Calculated properties

According to HSE06//r2SCAN+rVV10, AlN(10-10), with one NH2 on each top Al and one H on each top N, after adsorbing 1.1 HF per nm² (0.93 nm² cell) has an E_v of the slab's upper half relative to E_vac of -5.80 eV and a local LUMO energy in the slab's upper half (vacuum level as zero) of -0.89 eV.
According to r2SCAN+rVV10, hydroxyl-terminated bixbyite Y2O3(111) (3.1 bridging OH nm⁻²) with an additional 3.1 HF nm⁻² adsorbed (surface area of 1.94 nm² per cell) (remark: a rebuilt layer, which a real surface needn't reach) has an E_v of the slab's upper half relative to E_vac of -5.21 eV and a local LUMO energy in the slab's upper half (vacuum level as zero) of -1.02 eV.
According to HSE06//r2SCAN+rVV10, a rearranged form of bare β-Ga2O3(010), after adsorbing 5.1 HCl per nm² (1.37 nm² cell) (remark: a rebuilt layer, which a real surface needn't reach) has an E_v of the slab's upper half relative to E_vac of -8.64 eV and a local LUMO energy in the slab's upper half (vacuum level as zero) of -3.69 eV.
According to r2SCAN+rVV10, the aminated (001) face of monoclinic-phase HfO2 carrying 3.8 bridge-bonded NH2 and 3.8 bridge-bonded OH per square nanometer, after adsorbing 7.6 molecules of HCl per square nanometer (surface area of 1.05 nm² per cell) (remark: a rebuilt layer, which a real surface needn't reach; the starting surface has a lower form) has an E_v of the slab's upper half relative to E_vac of -6.60 eV and a local LUMO energy in the slab's upper half (vacuum level as zero) of -2.28 eV.
At the r2SCAN+rVV10 level, a-Si3N4 with mixed NH2/NH termination (restructured, 1.7 NH2 groups/nm² exchanged for Br) (surface area of 1.16 nm² per cell) (remark: one patch of a glass that a learned potential made) shows an E_v of the slab's upper half relative to E_vac of -5.66 eV and a local LUMO energy in the slab's upper half (vacuum level as zero) of -1.34 eV.
According to r2SCAN+rVV10, GaN (10-10) surface, bare before adsorption, with 18.3 × 10¹⁴ F atoms/cm² adsorbed (surface area of 0.99 nm² per cell) (remark: a rebuilt layer, which a real surface needn't reach) has an E_v of the slab's upper half relative to E_vac of -7.94 eV and a local LUMO energy in the slab's upper half (vacuum level as zero) of -5.29 eV.
At the HSE06//r2SCAN+rVV10 level, initially bare α-quartz SiO2(0001), closed by siloxane bridges, after adsorbing 0.7 HCl per nm² (1.44 nm² cell) (remark: a rebuilt layer, which a real surface needn't reach) shows an E_v of the slab's upper half relative to E_vac of -9.37 eV and a local LUMO energy in the slab's upper half (vacuum level as zero) of -1.31 eV.
At the HSE06//r2SCAN+rVV10 level, Si(110):H with one H on every top-layer Si atom, plus 9.6 adsorbed H per nm² (surface area of 1.25 nm² per cell) (remark: a rebuilt layer, which a real surface needn't reach; r2SCAN+rVV10 missed its lab check on level shifts) shows an E_v of the slab's upper half relative to E_vac of -5.18 eV and a local LUMO energy in the slab's upper half (vacuum level as zero) of -3.41 eV.